Compound & Space group & Case & Theory & Work function [eV] \\
\hline
YThN2 (yttrium thorium nitride) & P4/mmm, No. 123 & (210) facet & r²SCAN & 2.24 \\
YCu6Ge2 (yttrium copper germanide) & P4/mmm, No. 123 & (102) facet & r²SCAN & 4.19 \\
Ti5N2 (titanium nitride) & C2/c, No. 15 & (11-1) facet & r²SCAN & 3.37 \\
Er2MgSi2 (erbium magnesium silicide) & P4/mbm, No. 127 & (201) facet & r²SCAN & 3.78 \\
Hf2ZnN (hafnium zinc nitride) & Cmcm, No. 63 & (001) facet & r²SCAN & 3.51 \\
La5Si3 (lanthanum silicide) & P63/mcm, No. 193 & (10-12) facet & r²SCAN & 2.90 \\
Pt2Mo-type VNi2(013) surface & - & spin-unpolarized & r²SCAN & 4.84 \\
La3Ga8 & Immm & (110) surface & r²SCAN & 3.66 \\
Hf6Zn6N (hafnium zinc nitride) & Fd-3m, No. 227 & (100) facet & r²SCAN & 4.25 \\
Ca5Hg3 & I4/mcm & (001) surface & r²SCAN & 3.00 \\
Er3AlC & Pm-3m & (110) surface & r²SCAN & 2.39 \\
Sc2AlSi2 (scandium aluminum silicide) & P4/mbm, No. 127 & (100) facet & r²SCAN & 4.26 \\
intermetallic Fe8Co2Ga(100) surface & C2/m, No. 12 & - & r²SCAN & 4.40 \\
intermetallic Nb2Mo(112) surface & I4/mmm, No. 139 & - & r²SCAN & 3.80 \\
ZrCuGeSi(102) surface & P4/nmm, No. 129 & - & r²SCAN & 4.36 \\
intermetallic Er2MgGa2(310) surface & P4/mbm, No. 127 & - & r²SCAN & 3.75 \\
Mo4FeB3 (molybdenum iron boride) & I4/mcm, No. 140 & (310) facet & r²SCAN & 4.38 \\
BaCu2Ge (barium copper germanide) & Pmmn, No. 59 & (012) facet & r²SCAN & 3.17 \\
L10 CuAu(201) surface & - & - & r²SCAN & 4.83 \\
Cu3FeS4 (copper iron sulfide) & I-42m, No. 121 & (001) facet & r²SCAN & 6.11 \\
Y3HfN4 (yttrium hafnium nitride) & Cmmm, No. 65 & (201) facet & r²SCAN & 1.74 \\
YNi4Si (yttrium nickel silicide) & Cmmm, No. 65 & (221) facet, spin-unpolarized & r²SCAN & 3.95 \\
YAl2Si2 (yttrium aluminum silicide) & P-3m1, No. 164 & (0001) facet & r²SCAN & 4.20 \\
Fe2MnSi (iron manganese silicide) & Fm-3m, No. 225 & (331) facet & r²SCAN & 4.24 \\